a shorted capacitor of tetragonal (P4mm) BaTiO3 (001) between O-ended RuO2(110) electrodes, 11 cation planes thick, ending in TiO2, rutile RuO2 strained to fit the film, abrupt single-domain model by r2SCAN+rVV10 (remark: not checked against measurements) -> minimum principal strain of the electrode matched to the film (tensile positive) -0.9 %, principal strain ε_max of the electrode constrained to the film lattice (negative if compressive) 0.7 %
zero-bias MIM junction of FE Hf₀.₅Zr₀.₅O₂(001) (Pca2_1) with Al(110) on both sides, 8 cation planes thick, ordered alloy, fcc Al strained to fit the film, abrupt single-domain model, polarization counted from cubic fluorite by r2SCAN+rVV10 (remark: not checked against measurements) -> minimum principal strain of the electrode matched to the film (tensile positive) -6.9 %, principal strain ε_max of the electrode constrained to the film lattice (negative if compressive) -5.2 %
a shorted capacitor of wurtzite AlN (0001) between Al(001) electrodes, 8 cation planes thick, fcc Al strained to fit the film, abrupt single-domain model by r2SCAN+rVV10 (remark: not checked against measurements) -> minimum principal strain of the electrode matched to the film (tensile positive) -4.7 %, principal strain ε_max of the electrode constrained to the film lattice (negative if compressive) -3.7 %
a shorted capacitor of polar (Pca21) Hf0.5Zr0.5O2 (001) between Mo(110) electrodes, 10 cation planes thick, ordered alloy, bcc Mo strained to fit the film, abrupt single-domain model, polarization counted from cubic fluorite by r2SCAN+rVV10 (remark: not checked against measurements) -> minimum principal strain of the electrode matched to the film (tensile positive) 0.7 %, principal strain ε_max of the electrode constrained to the film lattice (negative if compressive) 2.6 %
(0001)-oriented wurtzite Al₀.₆₇Sc₀.₃₃N between short-circuited nitrogen-terminated ZrN(111) electrodes, 8 cation planes thick, ordered alloy with zigzag chains of the rarer cation, rock-salt ZrN strained to fit the film, abrupt single-domain model by r2SCAN+rVV10 (remark: not checked against measurements) -> minimum principal strain of the electrode matched to the film (tensile positive) 0.5 %, principal strain ε_max of the electrode constrained to the film lattice (negative if compressive) 1.0 %
short-circuited metal-insulator-metal stack (metal: Al(111), insulator: wurtzite Al₀.₆₇Sc₀.₃₃N(0001)), 12 cation planes thick, ordered alloy with zigzag chains of the rarer cation, fcc Al strained to fit the film, abrupt single-domain model by r2SCAN+rVV10 (remark: not checked against measurements) -> minimum principal strain of the electrode matched to the film (tensile positive) 0.0 %, principal strain ε_max of the electrode constrained to the film lattice (negative if compressive) 0.5 %
short-circuited metal-insulator-metal stack (metal: Mo(110), insulator: wurtzite Al₀.₆₇Sc₀.₃₃N(0001)), 8 cation planes thick, ordered alloy with zigzag chains of the rarer cation, bcc Mo strained to fit the film, abrupt single-domain model by r2SCAN+rVV10 (remark: not checked against measurements) -> minimum principal strain of the electrode matched to the film (tensile positive) -4.3 %, principal strain ε_max of the electrode constrained to the film lattice (negative if compressive) 3.6 %
tetragonal P4mm BaTiO₃(001) slab between two TiC(001) contacts held at the same potential, 17 cation planes thick, ending in BaO, rock-salt TiC strained to fit the film, abrupt single-domain model by r2SCAN+rVV10 (remark: not checked against measurements) -> minimum principal strain of the electrode matched to the film (tensile positive) -8.2 %, principal strain ε_max of the electrode constrained to the film lattice (negative if compressive) -8.2 %
short-circuited metal-insulator-metal stack (metal: Ir(110), insulator: wurtzite Al₀.₆₇Sc₀.₃₃N(0001)), 8 cation planes thick, ordered alloy with zigzag chains of the rarer cation, fcc Ir strained to fit the film, abrupt single-domain model by r2SCAN+rVV10 (remark: not checked against measurements) -> minimum principal strain of the electrode matched to the film (tensile positive) -4.4 %, principal strain ε_max of the electrode constrained to the film lattice (negative if compressive) 3.6 %
slab of hexagonal wurtzite AlN(0001) in contact on both sides with the W-terminated surface of short-circuited WN(0001) electrodes, 8 cation planes thick, NiAs-type WN strained to fit the film, abrupt single-domain model by r2SCAN+rVV10 (remark: not checked against measurements) -> minimum principal strain of the electrode matched to the film (tensile positive) -3.2 %, principal strain ε_max of the electrode constrained to the film lattice (negative if compressive) -3.2 %
a shorted capacitor of wurtzite GaN (0001) between Rh(111) electrodes, 8 cation planes thick, fcc Rh strained to fit the film, abrupt single-domain model by r2SCAN+rVV10 (remark: not checked against measurements) -> minimum principal strain of the electrode matched to the film (tensile positive) 2.7 %, principal strain ε_max of the electrode constrained to the film lattice (negative if compressive) 2.7 %
(0001)-oriented wurtzite GaN between short-circuited niobium-terminated NbN(111) electrodes, 8 cation planes thick, rock-salt NbN strained to fit the film, single domain by r2SCAN+rVV10 (remark: not checked against measurements) -> minimum principal strain of the electrode matched to the film (tensile positive) 2.2 %, principal strain ε_max of the electrode constrained to the film lattice (negative if compressive) 2.2 %